{"compound": "perovskite calcium ferrate(IV)", "space_group": "Pnma, orthorhombic", "method": "DFT (r2SCAN)", "stabilisation energy of non-collinear magnetic order with respect to the lowest-energy collinear order [meV per magnetic atom]": 0.0, "stabilisation energy of non-collinear magnetic order at fixed crystal structure [meV per magnetic atom]": 0.0, "energy lowering from the most stable planar or collinear to a non-coplanar spin structure [meV per magnetic atom]": 0.0, "energy gain of the lowest magnetic state found (collinear or noncollinear) over the trial's own order [meV per magnetic atom]": 0.0, "net magnetization per magnetic atom after relaxation of the spin directions [Bohr magnetons]": 3.89, "magnetization allowing for noncollinear spins [T]": 0.86}
{"compound": "In4(P2S6)3", "space_group": "P21/c, monoclinic", "method": "r2SCAN+rVV10", "ΔE_f [eV atom⁻¹]": -0.49}